{"formula": "a-Si3N4 with 4.3 NH2/nm² and 4.3 NH/nm²", "case": "(cyclopentadienyl)tris(dimethylamido)hafnium adsorbed on a full inhibitor layer of pivalic acid (bound by tBuCOOH + NH2* → C5H9O2* + NH3; 3.4 per nm²), 1.16 nm² cell", "xc": "transition-state theory on HSE06-D3(BJ)//r2SCAN+rVV10", "remark": "not checked against measurements; one patch of a glass that a learned potential made; the slab has a lower form; with estimated vibrations", "Arrhenius activation energy of molecular desorption (250 °C) [eV]": 0.64, "log10 of the rate constant of molecular desorption in s⁻¹ (150 °C)": 11.5, "log10 of the rate constant of molecular desorption in s⁻¹ (250 °C)": 13.0}
{"formula": "clean ruthenium (0001) surface", "case": "(cyclopentadienyl)tris(dimethylamido)hafnium adsorbed on a full inhibitor layer of C6H6 (bound by C6H6 → C6H6*; 2.5 per nm²), less one molecule per cell,, 1.57 nm² cell", "xc": "transition-state theory on rev-vdW-DF2//r2SCAN+rVV10", "remark": "not checked against measurements; with estimated vibrations", "Arrhenius activation energy of molecular desorption (250 °C) [eV]": 1.45, "log10 of the rate constant of molecular desorption in s⁻¹ (150 °C)": 6.6, "log10 of the rate constant of molecular desorption in s⁻¹ (250 °C)": 9.9, "log10 of the rate constant of molecular desorption in s⁻¹ (350 °C)": 12.1}
{"formula": "clean copper (111) surface", "case": "MoO2Cl2 adsorbed on a full inhibitor layer of acetylacetone (enol) (bound by Hacac → C5H7O2* + ½ H2; 2.7 per nm²), less one molecule per cell,, 1.48 nm² cell", "xc": "transition-state theory on rev-vdW-DF2//r2SCAN+rVV10", "remark": "not checked against measurements; with estimated vibrations", "Arrhenius activation energy of molecular desorption (400 °C) [eV]": 1.28, "log10 of the rate constant of molecular desorption in s⁻¹ (250 °C)": 5.1, "log10 of the rate constant of molecular desorption in s⁻¹ (400 °C)": 7.8, "log10 of the rate constant of molecular desorption in s⁻¹ (550 °C)": 9.6}
{"formula": "model Ru native oxide: disordered RuO2 overlayer on Ru(0001), 3.8 OH per nm²", "case": "aniline adsorbed, 1.57 nm² cell", "xc": "transition-state theory on optB88-vdW//r2SCAN+rVV10", "remark": "not checked against measurements; its electronic state is in doubt; one patch of a glass that a learned potential made", "Arrhenius activation energy of molecular desorption (250 °C) [eV]": 1.64, "log10 of the rate constant of molecular desorption in s⁻¹ (150 °C)": -1.2, "log10 of the rate constant of molecular desorption in s⁻¹ (250 °C)": 2.5, "log10 of the rate constant of molecular desorption in s⁻¹ (350 °C)": 5.1, "log10 of the rate constant of molecular desorption in s⁻¹ (450 °C)": 6.9}
{"formula": "amorphous SiO2 with 4.1 OH per nm²", "case": "tetrakis(dimethylamido)zirconium adsorbed on a full inhibitor layer of (dimethylamino)trimethylsilane (bound by SiMe3(NMe2) + H* → SiC3H9* + C2H7N; 2.8 per nm²), 1.45 nm² cell", "xc": "transition-state theory on ωB97M-V//r2SCAN+rVV10", "remark": "not checked against measurements; one patch of a glass that a learned potential made; the slab has a lower form; with estimated vibrations", "Arrhenius activation energy of molecular desorption (250 °C) [eV]": 0.77, "log10 of the rate constant of molecular desorption in s⁻¹ (150 °C)": 9.8, "log10 of the rate constant of molecular desorption in s⁻¹ (250 °C)": 11.6, "log10 of the rate constant of molecular desorption in s⁻¹ (350 °C)": 12.7}
{"formula": "bare W(110)", "case": "HfCl4 adsorbed on a full inhibitor layer of ethanethiol (bound by EtSH → C2H5S* + ½ H2; 6.1 per nm²), less one molecule per cell,, 1.48 nm² cell", "xc": "transition-state theory on optB88-vdW//r2SCAN+rVV10", "remark": "not checked against measurements; it binds more strongly between the inhibitors; rates may be too high at low temperature; with estimated vibrations", "Arrhenius activation energy of molecular desorption (250 °C) [eV]": 0.37, "log10 of the rate constant of molecular desorption in s⁻¹ (150 °C)": 12.0, "log10 of the rate constant of molecular desorption in s⁻¹ (250 °C)": 12.9}
{"formula": "clean molybdenum (110) surface", "case": "(diisopropylamino)silane adsorbed on a full inhibitor layer of (dimethylamino)trimethylsilane (bound by SiMe3(NMe2) → SiC5H14N* + ½ H2; 2.0 per nm²), less one molecule per cell,, 1.54 nm² cell", "xc": "transition-state theory on r2SCAN+rVV10", "remark": "not checked against measurements; with estimated vibrations", "Arrhenius activation energy of molecular desorption (250 °C) [eV]": 3.46, "log10 of the prefactor of molecular desorption in s⁻¹ (250 °C)": 18.7, "log10 of the rate constant of molecular desorption in s⁻¹ (150 °C)": -22.6, "log10 of the rate constant of molecular desorption in s⁻¹ (250 °C)": -14.6, "log10 of the rate constant of molecular desorption in s⁻¹ (350 °C)": -9.3}
{"formula": "amorphous Al2O3 with 7.2 OH per nm²", "case": "bis(tert-butylimido)bis(dimethylamido)molybdenum adsorbed on a full inhibitor layer of (dimethylamino)trimethylsilane (bound by SiMe3(NMe2) + H* → SiC3H9* + C2H7N; 2.7 per nm²), 1.11 nm² cell", "xc": "transition-state theory on ωB97M-V//r2SCAN+rVV10", "remark": "not checked against measurements; crowded by its periodic images; one patch of a glass that a learned potential made; the slab has a lower form; with estimated vibrations", "Arrhenius activation energy of molecular desorption (250 °C) [eV]": 0.93, "log10 of the rate constant of molecular desorption in s⁻¹ (150 °C)": 8.6, "log10 of the rate constant of molecular desorption in s⁻¹ (250 °C)": 10.7, "log10 of the rate constant of molecular desorption in s⁻¹ (350 °C)": 12.1}